Task: estimate the r²SCAN result for AgNaSe (space group P4/nmm).
Answer: mass density 5.36 g/cm3, E_hull (compound itself excluded from the hull) -20 meV/atom and E_coh per atom 2.90 eV/atom

Q: What does r²SCAN give for eta-molybdenum monocarbide?
A: The mass density is 8.67 g/cm3, the E_hull (compound itself excluded from the hull) is 258 meV/atom, the E_coh per atom is 6.52 eV/atom and the density of states at the Fermi energy is 0.36 per eV per atom.
Experiment gives MoC (hexagonal) a density of 8.8 g/cm³ (theoretical density, approximate).

Q: What does r²SCAN give for TaSiB (space group Cmcm)?
A: The mass density is 10.50 g/cm3, the E_hull (compound itself excluded from the hull) is 54 meV/atom, the E_coh per atom is 6.82 eV/atom and the density of states at the Fermi energy is 0.10 per eV per atom.

Q: What does r²SCAN give for Sn2Co6Mn3As (space group P-3m1)?
A: The mass density is 9.06 g/cm3, the E_hull (compound itself excluded from the hull) is 16 meV/atom, the E_coh per atom is 4.11 eV/atom and the density of states at the Fermi energy is 0.30 per eV per atom.